compound; symmetry; case; functional; remark; E_vac − EF [eV]; measured
NbSi2; -; (0001)-oriented film, ~13 Å thick, outermost Nb replaced by Mo; vdW-DF2; -; 4.4; -
Nb2SnS; Imm2; (010) surface, 3.5 Å film; DFT-PBEsol; doubtful; 4.8; -
TiMo; Cmmm; (010) surface, 21.0 Å film; DFT-PBE; -; 4.6; -
orthorhombic NiGe(100); Pnma, no. 62; film 5.4 angstroms in thickness; revPBE; -; 4.3; -
Ni3Fe2(001); Immm, no. 71; film 6.3 angstroms in thickness; DFT-PBE; -; 4.5; -
InSb; -; (100) film, about 12 Å thick, with N for the outermost Sb; DFT-PBEsol; -; 4.9; -
hcp Ni(10-10); P63/mmc, no. 194; film 6.4 angstroms in thickness; vdW-DF-cx; -; 4.9; Ni (Fm-3m): work function = 5 eV (approximate, surface before oxidation)
W3NbTe2S2Se4; -; 2D sheet; DFT-PBEsol; -; 5.3; -